GGA-PBE run on orthorhombic ordered K0.5Li0.5TaO3 (Pmm2), -0.8% axial strain in the [010] direction (remark: doubtful) finished: hole mass (harmonic mean over directions) = 1.775 m_e
r²SCAN run on rhombohedral Sr3WO6 (tristrontium tungstate) (R-3), same cell size and shape as Ca3WO6 finished: hole mass (harmonic mean over directions) = 3.179 m_e
RPBE run on tetragonal CsLaNb2O7 (P4/mmm) finished: hole mass (harmonic mean over directions) = 1.553 m_e
GGA-PBE run on Sn3SiO8 (R-3), +1% biaxial strain in the (0001) plane finished: hole mass (harmonic mean over directions) = 2.109 m_e
GGA-PBEsol run on orthorhombic AlBN2 (Pmc21), uniaxial ε_[100] = +3%, ε⊥ = 0 (remark: doubtful) finished: hole mass (harmonic mean over directions) = 0.996 m_e
vdW-DF2 run on InGa2B3N6 (P3m1) finished: hole mass (harmonic mean over directions) = 1.021 m_e
vdW-DF-cx run on hexagonal MoSeTe (P63mc) finished: hole mass (harmonic mean over directions) = 1.105 m_e
PBE+D3(BJ) run on γ-phosphorus(V) nitride, -2.4% isotropic strain within the (001) plane finished: hole mass (harmonic mean over directions) = 0.954 m_e
r²SCAN run on YSc2In2N5 (Imm2), +1% biaxial strain in the (001) plane (remark: doubtful) finished: hole mass (harmonic mean over directions) = 0.441 m_e
optB88-vdW run on rutile ZnF2 (P42/mnm) (remark: doubtful) finished: hole mass (harmonic mean over directions) = 3.021 m_e
GGA-PBEsol run on Al2Se3 (R3), +0.75% biaxial strain in the (0001) plane finished: hole mass (harmonic mean over directions) = 1.177 m_e, energy relative to the unstrained cell = 0.682 meV/atom, mean in-plane stress, positive in tension = 0.666 GPa
AM05 run on tetragonal Pb2AlSbO6 (P4/mmm) (remark: doubtful) finished: hole mass (harmonic mean over directions) = 0.515 m_e